compound; space group; case; functional; computed Eg [eV]
trigonal TiPtSe4; P-3m1; on the lattice of TiPtS4; HSE06+D3(BJ); 0.0
tetragonal LaY3Ag4O4; I4mm; -; DFT-r2SCAN; 0.0
GeSi3C3Sn; P3m1; -3% uniaxial strain along [0001], other dimensions held; DFT-PBEsol; 0.0
InAlS3; Pm-3m; -; DFT-r2SCAN; 0.0
monoclinic Mg2ZrGeN4; P2/m; -; DFT-HSE06; 1.9
orthorhombic ScTaO4; Cmmm; -1% uniaxial strain along [010]; B3LYP; 4.1
Au2CoSn; F-43m; -; optB88-vdW+SOC; 0.0
orthorhombic PbCd3SeTe3; Pmm2; +1% biaxial strain in the (001) plane, other dimensions held; DFT (LDA); 0.9